Simulation summary

HSE06 on r2SCAN geometries run on non-crystalline In–Ga–Zn oxide with [In]:[Ga]:[Zn] = 1:3:6, Zn atom (bonded to 4 O at 1.90 to 2.07 Å), defect-free, quenched sample 8 (remark: such values missed their lab check; a learned potential made the glass) finished: QCC C_Q for Zn-67 = -27.0 MHz
PBEsol ΔSCF on r2SCAN+rVV10 geometries run on bare (0001) β-Si3N4, surface Si atom (bonded to 3 N, and to N of the adsorbate; 0.3 Å below the adsorbate-free surface's top heavy atom; one of 2 alike) beside intact adsorbed SiMe2(NMe2)2, coverage 0.67 per nm² (remark: its lab check passed, but had no case like this; the surface is metastable, as it has a lower form; at best metastable, as a reacted form is lower) finished: Si 2p3/2 BE (vs. E_vac of the adsorbate-free surface, one-point calibration to experiment) = 106.81 eV, Si 2p3/2 binding energy shift relative to the substrate peak = 0.08 eV
r2SCAN on HSE06 geometries run on wurtzite AlN in P63mc, zirconium on the aluminum site next to germanium on the aluminum site, charge -1, spin 1/2, about Cs symmetry, nucleus: N with 3 Al at 1.86 to 1.90 Å and 1 Ge at 2.00 Å, 2.95 Å from the atom with the most spin (remark: in a test radical the isotropic part was over 25% off the all-electron value) finished: isotropic ¹⁴N hfcc = 3.37 MHz, nitrogen-14 anisotropic hyperfine parameter (A∥ − a)/2 = 0.92 MHz
LAK on r2SCAN geometries run on non-crystalline In–Ga–Zn oxide with [In]:[Ga]:[Zn] = 2:3:1, In atom (neighbours O at 2.08, 2.10, 2.10, 2.20, 2.25 and 2.26 Å; nearest metal Ga at 2.99 Å; 6.74 Å from the defect) at an O vacancy holding one H (charge 0; as H on metal; the missing O was bonded to 1 In, 2 Ga and 1 Zn; nearest metals Ga at 1.8 Å, Ga at 2.2 Å, In at 2.4 Å, Zn at 2.9 Å and Ga at 3.6 Å) (remark: a learned potential made the glass; it may ionize in a larger cell; this form is never the stable one in HSE06) finished: s contribution to the local spin moment in the PAW sphere = 0.005 electrons, p spin population ρp inside the atom's PAW sphere = 0.001 electrons, local d spin magnetization in the PAW sphere = 0.001 electrons
RPBE run on diffusion of the pair of substitutional As and a vacancy on Si sites along the coherent interface of C54 TiSi2(001) with O-terminated α-quartz SiO2(0001), matched at 1:1 surface cells, rotated by 0.1°, SiO2 strained by -2.9% and -3.4%, with a the shortest axis and c the longest (remark: the same calculation in r2SCAN missed its lab check; an idealized interface) finished: E_seg relative to the same defect in bulk TiSi2 (negative = bound) = -2.40 eV
PBEsol on r2SCAN geometries run on Ta2AlC in P63/mmc, Rh migration by the vacancy mechanism, on Al's site, paired with a vacancy of Al (remark: the same calculation in r2SCAN missed its lab check; diffusion in real samples may be far faster) finished: activation energy for diffusion including the vacancy formation energy relative to bulk aluminum = 3.88 eV
ωB97M-V/SMD//B3LYP-D4 run on Ge–Si bond oxidation reaction between GeH(OH)2-SiH3 (cluster representation of SiGe) and the aqueous H2O2/HCl system, 3 further explicit waters, etchant at 1 mol/L, its parts already together, multistep oxidation (remark: this method missed its lab check; in ωB97M-V/SMD it lies below a neighboring minimum, so is no barrier from that side) finished: free energy of activation from the separated reactants to the first transition state at 25 °C (Si–O bond formation with 2 hydrogen transfers) = 45.9 kJ mol⁻¹
optB88-vdW//rev-vdW-DF2 run on Al(CH3)2Cl* on Al/Ir-terminated IrAl(110) precovered with 2.9 PF3/nm², 1.02 nm² cell (remark: the same calculation in rev-vdW-DF2 missed its lab check on clean surfaces; a bond is so stretched that an adsorbate may be little more than its pieces; it may split as it lands) finished: surface binding energy of the adsorbate, Eb (negative if bound) = -1.66 eV, change in adsorption energy relative to the clean surface (positive = weaker binding) = 0.21 eV
r2SCAN run on amorphous Ga-Zn-O with Ga:Zn = 5:1, O atom (bonded to 3 Ga at 1.82 to 2.01 Å), defect-free, quenched sample 7 (remark: such values missed their lab check; a learned potential made the glass) finished: ¹⁷O NMR quadrupolar coupling parameter C_Q = 5.10 MHz, asymmetry parameter η of the electric field gradient tensor = 0.76
rev-vdW-DF2//r2SCAN+rVV10 run on (110)-oriented ZnF2 surface, reaction Zn(OiPr)2* → Zn vacancy + Zn(OiPr)2(g) at a top Zn atom (originally bonded to 5 F), 1.65 nm² cell (remark: not checked against measurements; a state may be metastable) finished: E_des of the etch product = 3.53 eV
ωB97M-V//ωB97X-D3(BJ) run on the gas-phase insertion WH2Cp2 + SiF2 → WH(SiHF2)Cp2 finished: κ_Eck at 100 °C for the highest-lying TS = 1.5, κ_Eck at 200 °C for the highest-lying TS = 1.3, κ_Eck at 300 °C for the highest-lying TS = 1.2, κ_Eck at 400 °C for the highest-lying TS = 1.1
ωB97M-V/SMD//B3LYP-D4 with no outer waters run on aqueous [Bi(SO4)2(H2O)6]⁻, distorted dodecahedral, singlet, ligand bound by 2 sulfuryl O; ligand, in any protonation state: sulfate finished: ε_HOMO = -9.920 eV, LUMO level (possibly a diffuse orbital) = 0.580 eV, continuum solvation free energy ΔG_solv = -501.1 kJ mol⁻¹, electric dipole moment μ (centre-of-mass origin) = 30.48 D
HSE06 + one-dimensional multiphonon theory run on Si-I, substitutional boron next to substitutional gold, net spin 2 μB at charge 0 and 3 μB at charge -1 (remark: the spin is unsure; the pair isn't bound at some charges; other routes probably dominate; such values missed their lab check badly, and real capture can be far faster) finished: electron trapping cross-section at 300 K, direct multiphonon mechanism, trap charge 0 before capture = 4.8e-24 cm², electron trapping cross-section at 450 K, direct multiphonon mechanism, trap charge 0 before capture = 1.7e-22 cm², electron capture coefficient Cn at 300 K by direct multiphonon capture, initial charge state 0 = 1e-16 cm³/s, thermal activation energy of σn near 300 K, electron capture at q = 0 = 0.23 eV
r2SCAN+rVV10 run on beryllium-doped wurtzite ZnO (8.33% of cation sites), (0001) film at +3% biaxial strain, one quasi-random Zn44Be4O48 cell (remark: not checked against measurements) finished: stiffened longitudinal acoustic velocity along c = 6.15 km/s
r2SCAN run on amorphous In-Zn-O with In:Zn = 1:2, O atom (bonded to 2 In and 2 Zn; 3.43 Å from the defect) at interstitial H (charge +1; as a hydroxyl; nearest metals Zn at 2.3 Å, In at 2.5 Å, In at 2.6 Å, In at 2.8 Å and In at 2.9 Å) (remark: such values missed their lab check; a learned potential made the glass) finished: ¹⁷O NMR quadrupolar coupling parameter C_Q = -2.18 MHz, asymmetry parameter η of the electric field gradient tensor = 0.84
PBEsol on r2SCAN geometries run on added V atom in a-Pd80Si20, relaxed from the largest voids, mean over sites (remark: the same calculation in r2SCAN missed its lab check; a learned potential made the glass; single hops understate the barrier to diffusion) finished: lowest barrier for a single hop = 0.94 eV
PBEsol ΔSCF on HSE06 geometries run on 4H-SiC(1-100) with an overlayer of SiO2, O atom (bonded to 1 H at 1.00 Å and 1 Si at 1.61 Å with an angle of 112°; bonded to the added H; 2.0 Å into the amorphous SiO2 from the interface) at interstitial H (charge -1; 1.2 Å into the amorphous SiO2 from the interface) in a stack (remark: atoms' shifts narrowly missed their lab check; one small model of the interface; its carriers may lie in a trap of the stack's own; the H stays a proton, with its electrons on the stack's own atoms) finished: O 1s binding energy shift with respect to the same atom without the defect = -1.64 eV, initial-state term of ΔEB(O 1s) relative to the same atom in the defect-free model = -2.11 eV, final-state term of ΔEB(O 1s) relative to the same atom in the defect-free model = 0.47 eV
PBEsol run on Ni-doped Σ11 (332)[1-10] symmetric tilt grain boundary in fcc Cu, one solute atom per 1.20 nm² (remark: only its sign in r2SCAN was checked against measurements) finished: change in ideal work of separation per segregant atom, Rice-Wang thermodynamic model, segregant at its most favourable site on either fracture surface (negative if embrittling) = 0.01 eV
optB88-vdW on rev-vdW-DF2 geometries run on (111) face of bare gold, ordered monolayer of the sulfonic acid C6H6O3S (R-SO3H → RSO3* + ½ H2, R = phenyl), 3.92 molecules per nm², 2 per cell (remark: not checked against measurements; noisy by about 0.05 eV; without the herringbone reconstruction) finished: bare-substrate work function = 5.51 eV
HSE06 on r2SCAN geometries run on amorphous In-Ga-O with In:Ga = 1:5, O atom (bonded to 3 Ga; 2.94 Å from the defect) at interstitial H (charge -1; as H on metal; nearest metals Ga at 1.6 Å, In at 2.1 Å, Ga at 3.0 Å, Ga at 3.0 Å and Ga at 3.3 Å) (remark: such values missed their lab check; a learned potential made the glass; usually not the lowest form at this charge) finished: ¹⁷O NMR quadrupolar coupling parameter C_Q = 5.45 MHz
r2SCAN run on amorphous Ga-Zn-O with Ga:Zn = 2:1, Ga atom (neighbours O at 1.87, 1.91, 1.93, 1.93 and 2.07 Å; nearest metal Ga at 2.99 Å; 5.38 Å from the defect) at an O vacancy holding one H (charge 0; as H on metal; the missing O was bonded to 2 Ga and 1 Zn; nearest metals Zn at 1.7 Å, Ga at 1.8 Å, Ga at 2.2 Å, Zn at 3.8 Å and Zn at 3.8 Å) (remark: not checked against measurements; a learned potential made the glass; the structure isn't a minimum in HSE06; it may ionize in a larger cell; this method's Ga and In couplings were 30 to 70% too small in two measured radicals; the isotropic part lacks core polarization; this form is never the stable one in HSE06) finished: A_iso(⁶⁹Ga) = 134 MHz, smallest-magnitude ⁶⁹Ga A-tensor principal value = 132 MHz, principal ⁶⁹Ga hyperfine coupling constant of intermediate magnitude = 132 MHz, ⁶⁹Ga hyperfine coupling Azz (largest-magnitude principal value) = 138 MHz
r2SCAN ΔSCF run on non-crystalline In–Ga–Zn oxide with [In]:[Ga]:[Zn] = 1:2:1, In atom (with a share of the trapped electrons; neighbours O at 2.13, 2.19, 2.23, 2.30 and 2.47 Å; nearest metal Zn at 2.66 Å; 2.08 Å from the defect) at an O vacancy (charge 0; the missing O was bonded to 2 In, 1 Ga and 1 Zn; nearest metals Zn at 1.7 Å, In at 2.1 Å, In at 2.1 Å, Ga at 2.5 Å and In at 3.3 Å) (remark: not checked against measurements; a learned potential made the glass) finished: In 3d chemical shift in binding energy, referenced to the average of all In sites in the defect-free film = -0.75 eV
ωB97M-V//ωB97X-D3(BJ) run on exchange reaction SiF4(g) + BBr3(g) → SiBrF3(g) + BBr2F(g) finished: κ_Eck at 100 °C for the highest-lying TS = 1, κ_Eck at 200 °C for the highest-lying TS = 1, κ_Eck at 300 °C for the highest-lying TS = 1, κ_Eck at 400 °C for the highest-lying TS = 1
r2SCAN molecular dynamics run on m-HfO2(001), bare and reconstructed, then with O replaced by 2 F at 11.4 per nm², recoil ejection of HfF4 from the surface, kick along the outward normal to the group HfF4 as a whole with ligands that it shared with its neighbours, which has 2 Hf-O, 1 Hf-F and 4 F-Hf bonds to the surface and whose Hf lies 1.22 Å below the highest atom, 1.06 nm² cell at 0 K, one trajectory after a recoil of 19.1 eV (remark: may be off, as the trajectory didn't conserve energy well) finished: atomic-sphere magnetic moment of the HfF4 group at t = 14.78 fs = 0.00 μ_B, atomic-sphere magnetic moment of the HfF4 group at t = 29.65 fs = 0.00 μ_B, atomic-sphere magnetic moment of the HfF4 group at t = 47.9 fs = 0.00 μ_B, atomic-sphere magnetic moment of the HfF4 group at t = 64.85 fs = 0.00 μ_B, atomic-sphere magnetic moment of the HfF4 group at t = 85.54 fs = 0.00 μ_B, atomic-sphere magnetic moment of the HfF4 group at t = 108.88 fs = 0.00 μ_B